DFT results

Compound; Symmetry; Case; Functional; Remark; Result
TiSTe; P2/m; -; LDA; -; electronic DOS in a window of about ±0.2 eV centered on the Fermi energy 0.378 states/eV per atom
Au2Pd6Pt; C2/m; -; LDA; -; electronic DOS in a window of about ±0.2 eV centered on the Fermi energy 1.601 states/eV per atom
CuRhMg4(100); I422; 6.3 Å film; WC; -; electronic DOS in a window of about ±0.2 eV centered on the Fermi energy 0.413 states/eV per atom
Cu8CaAs4(101); I4/m; 7.1 Å film; HSE06; -; electronic DOS in a window of about ±0.2 eV centered on the Fermi energy 0.296 states/eV per atom
In3Ag2Au5(001); C2/c; 7.7 Å film; SOGGA; -; electronic DOS in a window of about ±0.2 eV centered on the Fermi energy 0.374 states/eV per atom
CuAu5(010); Amm2; 7.1 Å film; PBEsol; -; electronic DOS in a window of about ±0.2 eV centered on the Fermi energy 0.337 states/eV per atom
NiPtTa4(101); P4/mcc; 7.8 Å film; r²SCAN; -; electronic DOS in a window of about ±0.2 eV centered on the Fermi energy 0.865 states/eV per atom
Sr2P(001); Fd-3m; 12.5 Å film; PBEsol; -; electronic DOS in a window of about ±0.2 eV centered on the Fermi energy 0.540 states/eV per atom
CuPt2Hf; -; (100)-oriented film, about 8 Å thick ({110} on the underlying tetragonal axes), with Zn for the outermost Cu; optB88-vdW; -; electronic DOS in a window of about ±0.2 eV centered on the Fermi energy 0.798 states/eV per atom
Pd2Y7S2; -; (010)-oriented film, about 15 Å thick (on the ordered crystal's own axes); r²SCAN; -; electronic DOS in a window of about ±0.2 eV centered on the Fermi energy 0.958 states/eV per atom
InY3Mg2(10-10); P-3m1; 9.1 Å film; rev-vdW-DF2; -; electronic DOS in a window of about ±0.2 eV centered on the Fermi energy 1.229 states/eV per atom
SnAu2Sb(11-20); R3m; 8.3 Å film; r²SCAN; -; electronic DOS in a window of about ±0.2 eV centered on the Fermi energy 0.421 states/eV per atom
W5RuPt4; P4/mmm; (110) surface, 7.7 Å film; HSE06; -; electronic DOS in a window of about ±0.2 eV centered on the Fermi energy 0.549 states/eV per atom
Co2RuTa(100); I4/mmm; 7.4 Å film; PBEsol; -; electronic DOS in a window of about ±0.2 eV centered on the Fermi energy 1.222 states/eV per atom
AlYC(110); Cmcm; 13.0 Å film; PBEsol; -; electronic DOS in a window of about ±0.2 eV centered on the Fermi energy 0.484 states/eV per atom
Cu4Pd5(110); I4/mmm; 22.7 Å film; PBEsol; -; electronic DOS in a window of about ±0.2 eV centered on the Fermi energy 0.829 states/eV per atom
RuW4V5; -; (101)-oriented film, about 9 Å thick ({510} on the underlying cubic axes), with Ta for the outermost V; HSE06; -; electronic DOS in a window of about ±0.2 eV centered on the Fermi energy 0.536 states/eV per atom
ZrHfCS(11-20); R3m; 10.1 Å film; r2SCAN+rVV10; -; electronic DOS in a window of about ±0.2 eV centered on the Fermi energy 0.394 states/eV per atom
BaGa; I4/mmm; (100) surface, 3.7 Å film; HSE06; -; electronic DOS in a window of about ±0.2 eV centered on the Fermi energy 0.800 states/eV per atom
InZrTe(100); I4/mmm; 4.0 Å film; r²SCAN; -; electronic DOS in a window of about ±0.2 eV centered on the Fermi energy 1.075 states/eV per atom
Ti5ZrC6(010); C2/m; 4.6 Å film; r²SCAN; -; electronic DOS in a window of about ±0.2 eV centered on the Fermi energy 0.525 states/eV per atom
PtRh; I41/amd; -; OFR2; -; "electronic DOS in a window of about ±0.2 eV centered on the Fermi energy 1.714 states/eV per atom; average Fermi velocity 3.750 10⁵ m/s"
trinickel boride (Ni3B); Cmcm; -; PBEsol; -; "electronic DOS in a window of about ±0.2 eV centered on the Fermi energy 0.670 states/eV per atom; shear modulus (VRH average) 73.50 GPa; VRH-averaged elastic modulus E 200.5 GPa; νH 0.364; polycrystalline longitudinal sound velocity 6.349 km/s; polycrystalline transverse sound velocity 2.933 km/s"
AlCu2Pt(010); C2/m; 6.9 Å film; PBEsol; doubtful; electronic DOS in a window of about ±0.2 eV centered on the Fermi energy 0.435 states/eV per atom
In2Ir; -; (110)-oriented film, about 9 Å thick, with Sn for the outermost In; rMS-RPBEl; doubtful; electronic DOS in a window of about ±0.2 eV centered on the Fermi energy 0.542 states/eV per atom
molybdenum monophosphide (MoP); -; (110)-oriented film, about 8 Å thick, with As for the outermost P; r²SCAN; -; electronic DOS in a window of about ±0.2 eV centered on the Fermi energy 0.756 states/eV per atom
InPt2Mg(100); I4/mmm; 6.2 Å film; r²SCAN; -; electronic DOS in a window of about ±0.2 eV centered on the Fermi energy 0.410 states/eV per atom
Ga5Ni4Ru(110); P4/mmm; 6.2 Å film; HSE06; -; electronic DOS in a window of about ±0.2 eV centered on the Fermi energy 0.371 states/eV per atom
Au2Ta3(001); I4/mmm; 15.2 Å film; PBEsol; -; electronic DOS in a window of about ±0.2 eV centered on the Fermi energy 0.745 states/eV per atom
MoW2Nb2(110); Fmm2; 9.1 Å film; rev-vdW-DF2; -; electronic DOS in a window of about ±0.2 eV centered on the Fermi energy 0.838 states/eV per atom
AlCu4WTi2(100); P21/m; 11.6 Å film; OFR2; -; electronic DOS in a window of about ±0.2 eV centered on the Fermi energy 0.894 states/eV per atom
YNb2Ru3; P4/mmm; (110) surface, 4.4 Å film; HSE12; -; electronic DOS in a window of about ±0.2 eV centered on the Fermi energy 0.439 states/eV per atom